## NbWCo6 (P-6m2), neutral Co vacancy (site 2 of 2), 24-atom cell, from the pure elements
DFT-r2SCAN results
remark: doubtful: it includes the strain energy of another functional's geometry
defect formation energy: 1.2 eV

## Mn5Si3-type Si3Y5, Hf on the Y site (8-fold site), substituted fraction x = 1/20
DFT-HSE06 results
density of states within about 0.4 eV of the Fermi level: 0.462 states/eV per atom